* PtNiSi (space group F4̄3m, no. 216), at 10 GPa: LDA density of states within about 0.2 eV of the Fermi level 0.588 states/eV per atom, mean Fermi velocity 6.827 10⁵ m/s